DFT results

amorphous 1:3:6 indium-gallium-zinc oxide, O atom (neighbours Ga at 1.86 Å (which has 5 O), Zn at 1.87 Å (4 O), Zn at 1.91 Å (4 O); 2.98 Å from the defect) at an O vacancy (charge +2; the missing O was bonded to 1 Ga and 3 Zn; nearest metals Zn at 1.7 Å, Ga at 2.3 Å, Ga at 2.6 Å, Zn at 2.8 Å and Zn at 2.8 Å) | r2SCAN (remark: not checked against measurements; a learned potential made the glass; includes a lasting rearrangement of the glass; without the cell's charged background, about 0.2 eV higher per unit of positive charge; with the core hole its sign may differ) | initial-state O 1s core-level binding energy shift relative to the O average in the defect-free film -0.49 eV | initial-state oxygen 1s core-electron binding energy minus that of the same atom without the defect -0.62 eV
amorphous In-Ga oxide (In:Ga = 1:5), O atom (bonded to 3 Ga; 3.17 Å from the defect) at interstitial H (charge +1; as a hydroxyl; nearest metals Ga at 2.3 Å, Ga at 2.6 Å, Ga at 2.8 Å, Ga at 2.8 Å and Ga at 2.8 Å) | r2SCAN (remark: not checked against measurements; a learned potential made the glass; without the cell's charged background, about 0.2 eV higher per unit of positive charge; with the core hole its sign may differ) | initial-state O 1s core-level binding energy shift relative to the O average in the defect-free film 0.29 eV | initial-state oxygen 1s core-electron binding energy minus that of the same atom without the defect 0.15 eV
non-crystalline Ga-Zn oxide of metal composition Ga:Zn = 2:1, O atom (bonded to 2 Ga and 1 Zn; 2.76 Å from the defect) (the higher in shift of 2 such) at an O vacancy holding one H (charge -1; as H on metal; the missing O was bonded to 2 Ga and 1 Zn; nearest metals Zn at 1.8 Å, Ga at 1.8 Å, Ga at 2.4 Å, Ga at 3.0 Å and Ga at 3.2 Å) | r2SCAN (remark: not checked against measurements; a learned potential made the glass; it may ionize in a larger cell; metals trap two of the electrons; without the cell's charged background, about 0.2 eV higher per unit of positive charge; with the core hole its sign may differ) | initial-state O 1s core-level binding energy shift relative to the O average in the defect-free film 0.45 eV | initial-state oxygen 1s core-electron binding energy minus that of the same atom without the defect -0.13 eV
non-crystalline In-Ga oxide of metal composition In:Ga = 1:2, O atom (bonded to 3 In; 3.90 Å from the defect) at interstitial H (charge +1; as a hydroxyl; nearest metals Ga at 2.4 Å, Ga at 2.5 Å, In at 2.6 Å, Ga at 2.9 Å and In at 3.3 Å) | r2SCAN (remark: not checked against measurements; a learned potential made the glass; includes a lasting rearrangement of the glass; without the cell's charged background, about 0.2 eV higher per unit of positive charge; with the core hole its sign may differ) | initial-state O 1s core-level binding energy shift relative to the O average in the defect-free film -0.45 eV | initial-state oxygen 1s core-electron binding energy minus that of the same atom without the defect -0.34 eV
amorphous 1:2:1 indium-gallium-zinc oxide, O atom (bonded to 2 In, 1 Ga and 1 Zn; 3.41 Å from the defect) at interstitial H (charge -1; as a hydroxyl; nearest metals Zn at 2.2 Å, Ga at 2.2 Å, In at 2.7 Å, Zn at 2.8 Å and Ga at 3.1 Å) | r2SCAN (remark: not checked against measurements; a learned potential made the glass; metals trap two of the electrons, and in HSE06 such forms are almost never as stable as charge +1; without the cell's charged background, about 0.2 eV higher per unit of positive charge; with the core hole its sign may differ) | initial-state O 1s core-level binding energy shift relative to the O average in the defect-free film 0.12 eV | initial-state oxygen 1s core-electron binding energy minus that of the same atom without the defect -0.07 eV
non-crystalline In-Zn oxide of metal composition In:Zn = 1:3, O atom (bonded to 2 In and 2 Zn; 3.88 Å from the defect) at interstitial H (charge +1; as a hydroxyl; nearest metals Zn at 2.2 Å, Zn at 2.3 Å, Zn at 2.5 Å, Zn at 2.7 Å and Zn at 2.7 Å) | r2SCAN (remark: not checked against measurements; a learned potential made the glass; without the cell's charged background, about 0.2 eV higher per unit of positive charge; with the core hole its sign may differ) | initial-state O 1s core-level binding energy shift relative to the O average in the defect-free film -0.05 eV | initial-state oxygen 1s core-electron binding energy minus that of the same atom without the defect 0.01 eV
amorphous 2:3:1 indium-gallium-zinc oxide, O atom (of a hydroxyl; neighbours Ga at 1.88 Å (which has 4 O), In at 2.22 Å (5 O); H at 0.978 Å; 0.98 Å from the defect) at interstitial H (charge +1; as a hydroxyl; nearest metals Ga at 2.3 Å, Zn at 2.5 Å, In at 2.6 Å, Ga at 3.0 Å and In at 3.2 Å) | r2SCAN (remark: not checked against measurements; a learned potential made the glass; without the cell's charged background, about 0.2 eV higher per unit of positive charge; with the core hole its sign may differ) | initial-state O 1s core-level binding energy shift relative to the O average in the defect-free film 0.96 eV | initial-state oxygen 1s core-electron binding energy minus that of the same atom without the defect 1.10 eV
non-crystalline Ga-Zn oxide of metal composition Ga:Zn = 5:1, O atom (bonded to 3 Ga; 2.81 Å from the defect) at an O vacancy holding one H (charge +1; as H on metal; the missing O was bonded to 3 Ga; nearest metals Ga at 1.6 Å, Ga at 1.9 Å, Ga at 2.3 Å, Ga at 3.2 Å and Ga at 3.6 Å) | r2SCAN (remark: not checked against measurements; a learned potential made the glass; includes a lasting rearrangement of the glass; without the cell's charged background, about 0.2 eV higher per unit of positive charge; with the core hole its sign may differ) | initial-state O 1s core-level binding energy shift relative to the O average in the defect-free film -0.10 eV | initial-state oxygen 1s core-electron binding energy minus that of the same atom without the defect 0.12 eV
amorphous 3:2:1 indium-gallium-zinc oxide, O atom (bonded to 4 In and 1 Zn; 3.05 Å from the defect) at an O vacancy holding one H (charge -1; as H on metal; the missing O was bonded to 2 In, 1 Ga and 1 Zn; nearest metals Zn at 1.8 Å, Ga at 2.0 Å, In at 2.2 Å, In at 2.6 Å and In at 3.3 Å) | r2SCAN (remark: not checked against measurements; a learned potential made the glass; it may ionize in a larger cell; metals trap two of the electrons, and in HSE06 such forms are almost never as stable as charge +1; includes a lasting rearrangement of the glass; without the cell's charged background, about 0.2 eV higher per unit of positive charge; with the core hole its sign may differ) | initial-state O 1s core-level binding energy shift relative to the O average in the defect-free film 0.20 eV | initial-state oxygen 1s core-electron binding energy minus that of the same atom without the defect 0.01 eV
non-crystalline In-Zn oxide of metal composition In:Zn = 2:1, O atom (of a hydroxyl; neighbours Zn at 1.96 Å (which has 4 O), In at 2.12 Å (6 O); H at 0.990 Å; 0.99 Å from the defect) at interstitial H (charge -1; as a hydroxyl; nearest metals In at 2.5 Å, Zn at 2.5 Å, In at 2.6 Å, In at 2.7 Å and In at 3.0 Å) | r2SCAN (remark: not checked against measurements; a learned potential made the glass; it may ionize in a larger cell; metals trap two of the electrons, and in HSE06 such forms are almost never as stable as charge +1; without the cell's charged background, about 0.2 eV higher per unit of positive charge; with the core hole its sign may differ) | initial-state O 1s core-level binding energy shift relative to the O average in the defect-free film -0.27 eV | initial-state oxygen 1s core-electron binding energy minus that of the same atom without the defect -0.27 eV
non-crystalline InGaZnO₄ formed by cooling at 3 kelvin per picosecond, O atom (bonded to 2 In and 1 Ga; 3.37 Å from the defect) at an O vacancy holding one H (charge -1; as H on metal; the missing O was bonded to 2 In and 1 Zn; nearest metals In at 1.8 Å, In at 1.9 Å, Zn at 2.2 Å, Ga at 3.3 Å and Zn at 3.5 Å) | r2SCAN (remark: not checked against measurements; a learned potential made the glass; it may ionize in a larger cell; metals trap two of the electrons, and in HSE06 such forms are almost never as stable as charge +1; without the cell's charged background, about 0.2 eV higher per unit of positive charge; with the core hole its sign may differ) | initial-state O 1s core-level binding energy shift relative to the O average in the defect-free film -0.08 eV | initial-state oxygen 1s core-electron binding energy minus that of the same atom without the defect -0.12 eV
amorphous In-Ga oxide (In:Ga = 1:1), O atom (bonded to 3 Ga; 3.09 Å from the defect) at an O vacancy holding one H (charge +1; as H on metal; the missing O was bonded to 3 Ga; nearest metals Ga at 1.7 Å, Ga at 2.0 Å, Ga at 2.3 Å, Ga at 3.3 Å and In at 3.5 Å) | r2SCAN (remark: not checked against measurements; a learned potential made the glass; without the cell's charged background, about 0.2 eV higher per unit of positive charge; with the core hole its sign may differ) | initial-state O 1s core-level binding energy shift relative to the O average in the defect-free film -0.12 eV | initial-state oxygen 1s core-electron binding energy minus that of the same atom without the defect 0.13 eV
amorphous 1:1:4 indium-gallium-zinc oxide, O atom (bonded to 1 In and 2 Zn; 3.53 Å from the defect) at an O vacancy (charge +2; the missing O was bonded to 1 In and 2 Zn; nearest metals Zn at 1.9 Å, Zn at 2.2 Å, Zn at 2.6 Å, In at 3.0 Å and In at 3.4 Å) | r2SCAN (remark: not checked against measurements; a learned potential made the glass; without the cell's charged background, about 0.2 eV higher per unit of positive charge; with the core hole its sign may differ) | initial-state O 1s core-level binding energy shift relative to the O average in the defect-free film -0.41 eV | initial-state oxygen 1s core-electron binding energy minus that of the same atom without the defect -0.16 eV
non-crystalline Ga-Zn oxide of metal composition Ga:Zn = 1:1, O atom (bonded to 2 Ga and 1 Zn; 2.55 Å from the defect) at interstitial H (charge +1; as a hydroxyl; nearest metals Ga at 2.3 Å, Ga at 2.3 Å, Zn at 2.4 Å, Ga at 2.7 Å and Zn at 3.0 Å) | r2SCAN (remark: not checked against measurements; a learned potential made the glass; includes a lasting rearrangement of the glass; without the cell's charged background, about 0.2 eV higher per unit of positive charge; with the core hole its sign may differ) | initial-state O 1s core-level binding energy shift relative to the O average in the defect-free film -0.07 eV | initial-state oxygen 1s core-electron binding energy minus that of the same atom without the defect 0.37 eV
a-Ga₂O₃, O atom (bonded to 4 Ga; to 3 Ga without the defect; 3.33 Å from the defect) at interstitial H (charge -1; as a hydroxyl; nearest metals Ga at 2.4 Å, Ga at 2.4 Å, Ga at 2.6 Å, Ga at 2.6 Å and Ga at 2.6 Å) | r2SCAN (remark: not checked against measurements; a learned potential made the glass; metals trap two of the electrons; includes a lasting rearrangement of the glass; without the cell's charged background, about 0.2 eV higher per unit of positive charge; with the core hole its sign may differ) | initial-state O 1s core-level binding energy shift relative to the O average in the defect-free film -0.61 eV | initial-state oxygen 1s core-electron binding energy minus that of the same atom without the defect -0.24 eV
amorphous Ga-Zn oxide (Ga:Zn = 1:5), O atom (bonded to 4 Zn; 2.90 Å from the defect) at interstitial H (charge -1; as a hydroxyl; nearest metals Ga at 2.4 Å, Zn at 2.4 Å, Zn at 2.8 Å, Zn at 3.0 Å and Zn at 3.1 Å) | r2SCAN (remark: not checked against measurements; a learned potential made the glass; metals trap two of the electrons, and in HSE06 such forms are almost never as stable as charge +1; includes a lasting rearrangement of the glass; without the cell's charged background, about 0.2 eV higher per unit of positive charge; with the core hole its sign may differ) | initial-state O 1s core-level binding energy shift relative to the O average in the defect-free film -0.05 eV | initial-state oxygen 1s core-electron binding energy minus that of the same atom without the defect -0.06 eV